Simulation summary

We ran DFT-r2SCAN on a (110)-oriented tetragonal VWGeSi<sub>3</sub> surface (P4mm) (d<sub>slab</sub> = 4.5 Å) and found that its avg. NN distance r<sub>NN</sub> is 2.480 Å, its separation of the film's two opposite outermost atomic planes is 3.070 Å and its shortest interatomic contact is 2.434 Å.
When a (11-20)-oriented rhombohedral RhNiCu<sub>2</sub> surface (R-3m) (d<sub>slab</sub> = 3.9 Å) is calculated with DFT-r2SCAN, the avg. NN distance r<sub>NN</sub> is 2.413 Å, the separation of the film's two opposite outermost atomic planes is 2.480 Å and the shortest interatomic contact is 2.234 Å.
When the (10-10) surface of U3O8 (P-62m) (17.6 Å film) is calculated with DFT-PBEsol, the avg. NN distance r<sub>NN</sub> is 2.070 Å, the separation of the film's two opposite outermost atomic planes is 16.33 Å and the shortest interatomic contact is 1.954 Å.
When a (11-20)-oriented hexagonal Ag<sub>3</sub>Al surface (P-6m2) (d<sub>slab</sub> = 5.8 Å) is calculated with DFT-r2SCAN, the avg. NN distance r<sub>NN</sub> is 2.696 Å, the separation of the film's two opposite outermost atomic planes is 4.128 Å and the shortest interatomic contact is 2.652 Å.
We ran DFT-r2SCAN on a (010)-oriented monoclinic Au<sub>4</sub>Sn<sub>2</sub>Bi<sub>3</sub> surface (C2/m) (d<sub>slab</sub> = 8.4 Å) and found that its avg. NN distance r<sub>NN</sub> is 2.784 Å, its separation of the film's two opposite outermost atomic planes is 6.797 Å and its shortest interatomic contact is 2.738 Å.
We ran DFT-r2SCAN on a (100)-oriented orthorhombic Ag<sub>3</sub>CuIn surface (Pnma) (d<sub>slab</sub> = 13.9 Å) and found that its avg. NN distance r<sub>NN</sub> is 2.684 Å, its separation of the film's two opposite outermost atomic planes is 12.79 Å and its shortest interatomic contact is 2.412 Å.
We ran DFT-r2SCAN on the Ga₂MnWO₈(1 0 0) surface (Cmmm) (9.5 Å thick layer) and found that its avg. NN distance r<sub>NN</sub> is 1.872 Å, its separation of the film's two opposite outermost atomic planes is 8.995 Å and its shortest interatomic contact is 1.793 Å.
We ran DFT-HSE06 on a (110)-oriented monoclinic VNbO<sub>4</sub> surface (C2/m) (d<sub>slab</sub> = 3.7 Å) and found that its avg. NN distance r<sub>NN</sub> is 1.875 Å, its separation of the film's two opposite outermost atomic planes is 2.996 Å and its shortest interatomic contact is 1.801 Å.
When the (110) surface of BaSr2CrF8 (P-1) (10.6 Å film) is calculated with DFT-HSE06, the avg. NN distance r<sub>NN</sub> is 2.236 Å, the separation of the film's two opposite outermost atomic planes is 9.662 Å and the shortest interatomic contact is 1.968 Å.
We ran DFT-HSE06 on a (110)-oriented monoclinic Ca<sub>2</sub>Ni<sub>3</sub>O<sub>8</sub> surface (C2/m) (d<sub>slab</sub> = 10.0 Å) and found that its avg. NN distance r<sub>NN</sub> is 1.876 Å, its separation of the film's two opposite outermost atomic planes is 8.619 Å and its shortest interatomic contact is 1.713 Å.
When a (010)-oriented monoclinic Pd<sub>5</sub>Al<sub>6</sub> surface (C2/m) (d<sub>slab</sub> = 12.6 Å) is calculated with DFT-r2SCAN, the avg. NN distance r<sub>NN</sub> is 2.549 Å, the separation of the film's two opposite outermost atomic planes is 10.51 Å and the shortest interatomic contact is 2.519 Å.
When a (100)-oriented tetragonal Fe<sub>3</sub>Pt surface (I4/mmm) (d<sub>slab</sub> = 9.1 Å) is calculated with DFT-PBEsol, the avg. NN distance r<sub>NN</sub> is 2.526 Å, the separation of the film's two opposite outermost atomic planes is 7.339 Å and the shortest interatomic contact is 2.492 Å.
We ran DFT-r2SCAN on a (11-20)-oriented trigonal Au<sub>2</sub>AgInSb surface (P3m1) (d<sub>slab</sub> = 6.4 Å) and found that its avg. NN distance r<sub>NN</sub> is 2.755 Å, its separation of the film's two opposite outermost atomic planes is 5.283 Å and its shortest interatomic contact is 2.679 Å.
We ran DFT-r2SCAN on a (010)-oriented orthorhombic Sc<sub>3</sub>Cu surface (Immm) (d<sub>slab</sub> = 4.8 Å) and found that its avg. NN distance r<sub>NN</sub> is 2.647 Å, its separation of the film's two opposite outermost atomic planes is 2.491 Å and its shortest interatomic contact is 2.543 Å.
We ran DFT-r2SCAN on a (11-20)-oriented rhombohedral ordered SrMg<sub>0.5</sub>Zn<sub>0.5</sub> surface (R3m) (d<sub>slab</sub> = 9.5 Å) and found that its avg. NN distance r<sub>NN</sub> is 3.001 Å, its separation of the film's two opposite outermost atomic planes is 7.468 Å and its shortest interatomic contact is 2.662 Å.
We ran DFT-HSE06 on a (010)-oriented monoclinic BaSI surface (C2/m) (d<sub>slab</sub> = 12.7 Å) and found that its avg. NN distance r<sub>NN</sub> is 2.885 Å, its separation of the film's two opposite outermost atomic planes is 10.93 Å and its shortest interatomic contact is 2.097 Å.